Simulation summary

* low-density amorphous InGaZnO₄ (5.53 g/cm³), Ga atom (bonded to 4 O at 1.79 to 1.90 Å), melt-quench model no. 8, without defects: r²SCAN with semicore states (remark: such values missed their lab check; a learned potential made the glass) C_Q(⁷¹Ga) -17.0 MHz